Simulation summary

Ni₄GeSi, (010)-cut slab, approximately 10 Å thick, indexed in the ordered unit cell, with Pt on the outermost Ge sites / LDA / DOS within ~0.2 eV of EF 0.725 states/eV per atom